Calculated properties

Formula  Symmetry  System  Method  Result
AgHg2InTe4  #121  temperature: 300  HSE06  4-phonon scattering normalised by total scattering for heat-transporting modes at 300 K (phonon Boltzmann equation, HSE06 hybrid DFT) 33.9 %; Λ50 at 300 K (phonon BTE, HSE06) 85.8 nm
chalcopyrite cadmium germanium arsenide  -  -  r²SCAN+rVV10  net spin moment 0.00 μ_B/atom